Crystal, Case, Method, Remark, "sum of the lowest formation energy and the long-range migration barrier, charge +2 [eV]"
missing oxygen atom in an amorphous InGaZnO4 network quenched at 3 K/ps, "168-atom supercell, sample 6, EF at the CBM, referenced to ½O2", HSE06, a learned potential made the glass; not checked against measurements, 3.64